non-crystalline Y2O3, reaction Y-O + NH3 → Y-NH2 + H-O of one molecule with one Y-O bond, at one 2.12 Å bond picked for a low transition state, with the attacked Y bonded to 5 O, and the leaving O to 4 Y at angles of 96°, 98° and 160° to the bond, before the molecule comes
functional: r²SCAN+rVV10
remark: a learned potential made the glass
attacked-Y Bader charge: 2.16 e
Bader charge q(O) of the leaving atom: -1.45 e